DFT results

Si (R-3m), neutral copper interstitial, (111) biaxial strain ε = -2%, 32-atom cell, relative to the pure elements
functional: LDA
energy of formation: 1.56 eV